DFT results

Measurements on AgGaS2 (I-42d) find a formation enthalpy of -302.8 kJ/mol (298 K, EMF). tetragonal silver gallium disulfide was studied in r²SCAN, where its formation energy equals -0.6 eV per atom. Within r2SCAN+U, CuFNbO3 (space group P-1) is found to have a formation energy of -2.4 eV per atom.